Calculated properties

hydrogen-covered Si(001)-(2×1) surface, apart from the reaction site, with one antimony atom directly underneath that site, reaction Ge2H6(g) → GeH3* + GeH3* (dissociative adsorption) at the two atoms of one dimer (bare Si and bare Si), surface supercell of 2.36 nm² / RPBE//r2SCAN+rVV10 (remark: r2SCAN+rVV10 missed its lab check on barriers) / energy barrier measured from the adsorbed state: 0.60 eV / TS energy vs. separated reactants: 0.96 eV / reverse barrier height Eb,rev: 1.93 eV / overall kinetic barrier (largest cumulative energy climb between any state and a later one): 0.96 eV